First-principles data

rev-vdW-DF2 predicts that Sc₂Se [P3̄m1] has a heat of formation of -1.0 eV atom⁻¹.
DFT (r2SCAN) predicts that TiPdGe [Pnma] has a heat of formation of -0.7 eV atom⁻¹.
RPA@r²SCAN predicts that AgCo3Al4 [P4/mmm] has a heat of formation of -0.4 eV atom⁻¹.
rMS-RPBEl gives BaLa₂Nb₂O₉ [I4/mmm] (remark: doubtful: it includes the strain energy of another functional's geometry) a heat of formation of -2.9 eV atom⁻¹.
hybrid DFT (HSE06) predicts that YTe [P-6m2] has a heat of formation of -1.5 eV atom⁻¹.
DFT (r2SCAN) predicts that Y₄RuNi₃ [I4/mmm] (I4/mmm order with 50% unlike pairs) has a heat of formation of -0.3 eV atom⁻¹.
hybrid DFT (HSE06) gives MgCd2ZnTe4 [R3m] (R3m order with 10% unlike pairs) a heat of formation of -0.7 eV atom⁻¹.
r²SCAN+D3(BJ)-ATM+SOC predicts that Rh₇Au [Fm3̄m] has a heat of formation of 0.1 eV atom⁻¹.
optPBE-vdW predicts that PtPdHgIn [Pmmm] has a heat of formation of -0.2 eV atom⁻¹.
DFT (LDA) gives spinel Sc₂CdS₄ (remark: doubtful: it includes the strain energy of another functional's geometry) a heat of formation of -1.7 eV atom⁻¹.
TM predicts that ZrTi4N5 [I4/mmm] (remark: doubtful: it includes the strain energy of another functional's geometry) has a heat of formation of -1.8 eV atom⁻¹.
DFT (r2SCAN) predicts that RuCo7 [Pmmm] has a heat of formation of 0.0 eV atom⁻¹.
rev-vdW-DF2 gives ZrMo₃Se₂Te₆ [P3m1] a heat of formation of -0.4 eV atom⁻¹.
MACE-MPA-0 (machine-learned potential) predicts that MgInGaTe₄ [I4̄] has a heat of formation of -0.5 eV atom⁻¹.
LAK gives Li₂CaAg₂As₂ [R3̄m] (remark: doubtful: it includes the strain energy of another functional's geometry) a heat of formation of -0.6 eV atom⁻¹.
DFT-PBEsol predicts that AgCuGa₂Te₃Se [Pc] has a heat of formation of -0.2 eV atom⁻¹.
TM gives NiAg₂Mn₂O₆ [R3] (remark: doubtful: it includes the strain energy of another functional's geometry) a heat of formation of -1.2 eV atom⁻¹.
MS-PBEl gives Sr2ScO3F [P4/nmm] a heat of formation of -3.2 eV atom⁻¹.
DFT-PBEsol predicts that Hf₈V [I4/mmm] has a heat of formation of 0.2 eV atom⁻¹.
OFR2 predicts that Hf₃Ti₂Se₉Te [P3m1] (remark: doubtful: it includes the strain energy of another functional's geometry) has a heat of formation of -1.3 eV atom⁻¹.
DFT (r2SCAN) predicts that CaCoNi₂Ga₄ [R3̄m] (remark: doubtful: it includes the strain energy of another functional's geometry) has a heat of formation of -0.4 eV atom⁻¹.
DFT (r2SCAN) predicts that CaSiCl₆ [Fm3̄m] has a heat of formation of -1.6 eV atom⁻¹.
DFT-PBEsol predicts that Pb₉SnBi₂ [P4/mmm] has a heat of formation of 0.0 eV atom⁻¹.
PET-OMat-S (machine-learned potential) gives TaIr₂Al₅ [I4/mmm] a heat of formation of -0.6 eV atom⁻¹.
r²SCAN+rVV10 gives C₇H₅AtO₂ [P2₁] a heat of formation of -0.2 eV atom⁻¹.
DFT-PBEsol gives Fe2PtMnNi4 [P4/mmm] a heat of formation of -0.1 eV atom⁻¹.
DFT (LDA) gives C₁₈H₁₂N₂O₂ [P1̄] (remark: doubtful: it includes the strain energy of another functional's geometry) a heat of formation of -0.2 eV atom⁻¹.
DFT-PBEsol predicts that SmPtGe [Cmcm] has a heat of formation of -1.0 eV atom⁻¹.
rSCAN predicts that InSc₂Al₄N₇ [R3m] (remark: doubtful: it includes the strain energy of another functional's geometry) has a heat of formation of -1.4 eV atom⁻¹.
DFT (r2SCAN) predicts that CuMoSe₄ [P1̄] has a heat of formation of -0.2 eV atom⁻¹.
DFT-PBEsol predicts that NbCoPtAl [F4̄3m] has a heat of formation of -0.5 eV atom⁻¹.
DFT (r2SCAN) gives Pt₃Cu₄ [R3m] a heat of formation of -0.1 eV atom⁻¹.